C3H16N6O2S3 (C2/c, monoclinic)
functional: r²SCAN+rVV10
electrons per atom (filled shells, C 2p): 1.9
band centre from the valence band top (filled shells, C 2p): -6.06 eV
electrons per atom (filled shells, H 1s): 0.5
band centre from the valence band top (filled shells, H 1s): -7.94 eV
electrons per atom (filled shells, O 2p): 5.0
band centre from the valence band top (filled shells, O 2p): -4.70 eV

Cl2 Ge1 Sr3 (Immm, orthorhombic)
functional: r²SCAN+rVV10
electrons per atom (filled shells, Ge 4s): 1.7
band centre from the valence band top (filled shells, Ge 4s): -7.42 eV
electrons per atom (filled shells, Ge 4p): 4.5
band centre from the valence band top (filled shells, Ge 4p): -1.11 eV
electrons per atom (filled shells, Cl 3p): 5.8
band centre from the valence band top (filled shells, Cl 3p): -6.54 eV

Cs4 Pa3 S12 U1 (Im-3m, cubic)
functional: r²SCAN+rVV10
electrons per atom (filled shells, Cs 5p): 6.0
band centre from the valence band top (filled shells, Cs 5p): -7.26 eV
electrons per atom (filled shells, Pa 6d): 2.8
electrons per atom (filled shells, Pa 5f): 1.7
band centre from the valence band top (filled shells, Pa 5f): -1.55 eV
electrons per atom (filled shells, U 6d): 2.7

Ga3 Ni1 Ti2 (Pmm2, orthorhombic)
functional: r²SCAN
electrons per atom (filled shells, Ga 4p): 2.4
band centre from the Fermi level (filled shells, Ga 4p): -3.82 eV

As3 Ni4 Pd1 Y2 (P-4m2, tetragonal)
functional: r²SCAN
electrons per atom (filled shells, As 4s): 1.6
band centre from the Fermi level (filled shells, As 4s): -12.21 eV
electrons per atom (filled shells, As 4p): 3.8
band centre from the Fermi level (filled shells, As 4p): -4.50 eV

C1 Fe1 Ge1 Sc2 (P4/mmm, tetragonal)
functional: r²SCAN
electrons per atom (filled shells, Ge 4p): 3.3
band centre from the Fermi level (filled shells, Ge 4p): -2.65 eV
electrons per atom (filled shells, C 2p): 3.6
band centre from the Fermi level (filled shells, C 2p): -3.61 eV

Au2 In1 U1 (Fm-3m, cubic)
functional: r²SCAN
electrons per atom (filled shells, In 5s): 1.2
band centre from the Fermi level (filled shells, In 5s): -5.67 eV
electrons per atom (filled shells, In 5p): 2.2
band centre from the Fermi level (filled shells, In 5p): -2.84 eV

Hf1 Ni6 Sn1 (P4/mmm, tetragonal)
functional: r²SCAN
electrons per atom (filled shells, Sn 5p): 3.0
band centre from the Fermi level (filled shells, Sn 5p): -4.64 eV

PdPt6Zn5 (Immm)
functional: r²SCAN
electrons per atom (filled shells, Pd 4d): 9.4
band centre from the Fermi level (filled shells, Pd 4d): -2.70 eV
electrons per atom (filled shells, Pt 5d): 9.3
band centre from the Fermi level (filled shells, Pt 5d): -3.13 eV
electrons per atom (filled shells, Zn 3d): 10
band centre from the Fermi level (filled shells, Zn 3d): -7.19 eV

Ag1 Au4 Pd2 Pt1 (P4/mmm, tetragonal)
functional: r²SCAN
electrons per atom (filled shells, Au 5d): 9.7
band centre from the Fermi level (filled shells, Au 5d): -4.12 eV

K2TbYTe4 (P2/m)
functional: r²SCAN+rVV10
electrons per atom (filled shells, K 3p): 6.0
band centre from the valence band top (filled shells, K 3p): -13.79 eV
electrons per atom (filled shells, Tb 5d): 1.8
electrons per atom (filled shells, Y 4d): 1.8
electrons per atom (filled shells, Te 5s): 1.7
band centre from the valence band top (filled shells, Te 5s): -10.14 eV

MgAg2Ga3 (Pmc21)
functional: r²SCAN
electrons per atom (filled shells, Ag 4d): 9.8
band centre from the Fermi level (filled shells, Ag 4d): -5.50 eV
electrons per atom (filled shells, Ga 4s): 1.4
band centre from the Fermi level (filled shells, Ga 4s): -6.03 eV
electrons per atom (filled shells, Ga 4p): 2.4
band centre from the Fermi level (filled shells, Ga 4p): -3.67 eV

C1 Hf1 Te1 Zr1 (P-6m2, hexagonal)
functional: r²SCAN
electrons per atom (filled shells, Te 5p): 4.4
band centre from the Fermi level (filled shells, Te 5p): -4.31 eV

Ba2CuIn3 (Cm)
functional: r²SCAN
electrons per atom (filled shells, In 5p): 2.6
band centre from the Fermi level (filled shells, In 5p): -1.91 eV

Se1 Ta2 (C2/m, monoclinic)
functional: r²SCAN
electrons per atom (filled shells, Ta 5d): 4.1
band centre from the Fermi level (filled shells, Ta 5d): -2.65 eV
electrons per atom (filled shells, Se 4p): 4.3
band centre from the Fermi level (filled shells, Se 4p): -5.39 eV

Al3 Nb12 Zn1 (Pmmm, orthorhombic)
functional: r²SCAN
electrons per atom (filled shells, Nb 4d): 4.3
band centre from the Fermi level (filled shells, Nb 4d): -1.86 eV
electrons per atom (filled shells, Zn 3d): 9.9
band centre from the Fermi level (filled shells, Zn 3d): -7.10 eV
electrons per atom (filled shells, Al 3p): 2.2
band centre from the Fermi level (filled shells, Al 3p): -2.54 eV

C16H14CuN8 (P21/c, monoclinic)
functional: r²SCAN+rVV10
electrons per atom (filled shells, Cu 3d): 9.3
band centre from the valence band top (filled shells, Cu 3d): -2.43 eV
electrons per atom (filled shells, C 2p): 2.7
band centre from the valence band top (filled shells, C 2p): -5.44 eV
electrons per atom (filled shells, N 2p): 3.6
band centre from the valence band top (filled shells, N 2p): -4.32 eV

B2 Nb3 Sn2 Ti1 (P3m1, trigonal)
functional: r²SCAN
electrons per atom (filled shells, Ti 3d): 2.8
band centre from the Fermi level (filled shells, Ti 3d): -2.03 eV
electrons per atom (filled shells, Nb 4d): 4.2
band centre from the Fermi level (filled shells, Nb 4d): -2.76 eV
electrons per atom (filled shells, Sn 5s): 1.4
band centre from the Fermi level (filled shells, Sn 5s): -7.79 eV

Ba1 Ni1 S4 U1 (P-1, triclinic)
functional: r²SCAN
electrons per atom (filled shells, Ba 5p): 6.0
band centre from the valence band top (filled shells, Ba 5p): -13.18 eV
electrons per atom (filled shells, Ni 3d): 8.5
band centre from the valence band top (filled shells, Ni 3d): -2.44 eV
electrons per atom (filled shells, U 6d): 2.5
electrons per atom (filled shells, U 5f): 2.9

Co1 Fe1 Ge2 Zr1 (I-4m2, tetragonal)
functional: r²SCAN
electrons per atom (filled shells, Zr 4d): 3.2
band centre from the Fermi level (filled shells, Zr 4d): -2.58 eV
electrons per atom (filled shells, Fe 3d): 6.7
band centre from the Fermi level (filled shells, Fe 3d): -3.22 eV
electrons per atom (filled shells, Co 3d): 7.9
band centre from the Fermi level (filled shells, Co 3d): -2.47 eV

Ag2 Al2 Ge1 S6 (C2/m, monoclinic)
functional: r²SCAN
electrons per atom (filled shells, S 3p): 4.7
band centre from the valence band top (filled shells, S 3p): -2.53 eV

Fe1 Rh1 Ta2 (P4/mmm, tetragonal)
functional: r²SCAN
electrons per atom (filled shells, Ta 5d): 4.0
band centre from the Fermi level (filled shells, Ta 5d): -2.93 eV
electrons per atom (filled shells, Fe 3d): 6.8
band centre from the Fermi level (filled shells, Fe 3d): -2.38 eV
electrons per atom (filled shells, Rh 4d): 8.2
band centre from the Fermi level (filled shells, Rh 4d): -3.56 eV

La7IrPt4 (Cm)
functional: r²SCAN
electrons per atom (filled shells, Pt 5d): 8.9
band centre from the Fermi level (filled shells, Pt 5d): -3.62 eV

Bi1 Cu1 O5 Ru1 (C2/c, monoclinic)
functional: r²SCAN+U
electrons per atom (filled shells, Bi 6s): 1.8
band centre from the valence band top (filled shells, Bi 6s): -9.25 eV
electrons per atom (filled shells, Bi 6p): 1.3
band centre from the valence band top (filled shells, Bi 6p): -4.26 eV
electrons per atom (filled shells, Cu 3d): 9.5
band centre from the valence band top (filled shells, Cu 3d): -1.98 eV